DFT results

crystal  symmetry  case  theory  remark  formation enthalpy [eV]
In8P5Sb3  Pm  neutral phosphorus-on-antimony antisite (site 2 of 3), 32-atom cell, from the pure elements  SevenNet-l3i5 (machine-learned potential)  -  -0.30
PdNiAuIn2  P3m1  neutral palladium-on-indium antisite (next to 3 Au and 6 Pd), 30-atom cell, from the pure elements  r²SCAN  -  0.97
Ti3Nb3Al10  Cmmm  neutral Ti-on-Al antisite (next to 8 Al and 4 Nb), 32-atom cell, from the pure elements  PBEsol  -  0.11
Sr2SbSnAs  P-1  neutral strontium-on-antimony antisite, 30-atom cell, from the pure elements  HSE06  doubtful: it includes the strain energy of another functional's geometry  1.27
TaNb4Ga3  C2/c  neutral tantalum vacancy, 32-atom cell, from the pure elements  PET-OMAD-S (machine-learned potential)  -  2.32
MgPd4In3  I4/mmm  neutral palladium-on-magnesium antisite, 32-atom cell, from the pure elements  optB88-vdW  doubtful: it includes the strain energy of another functional's geometry  0.80
InGa2Al5N8  P3m1  neutral Ga-on-In antisite, 64-atom cell, from the pure elements  r²SCAN+D4  doubtful: it includes the strain energy of another functional's geometry  -1.84
TiCoSn  P6_3/mmc  neutral cobalt vacancy, 36-atom cell, from the pure elements  mBEEF  doubtful: it includes the strain energy of another functional's geometry  0.36